First-principles data

PBEsol run on Ni₉Mn₂Hf (space group No. 123), -1.5% uniaxial strain along [100] finished: net moment = 0.7 μB/atom